Crystal, Symmetry, Method, Energy of formation [eV/atom], measured
HfAu3, Pmmn, r²SCAN, -0.52, -
LiSr3RuO6, R-3c, r²SCAN, -2.46, -
beta-manganese monoboride, -, r²SCAN, -0.47, formation enthalpy = -75.31 kJ/mol (298 K)
Nd2Th3, R-3m, r²SCAN, 0.02, -
cassiterite (tin dioxide), -, r²SCAN, -1.86, formation enthalpy = -138.1 kcal/mol (291 K)
InAlTe3, Cc, HSEsol, -0.47, -
LiCrSnO4, Imma, HSE06, -2.04, -
strontium dichromate, P42/nmc, r2SCAN+U, -2.10, -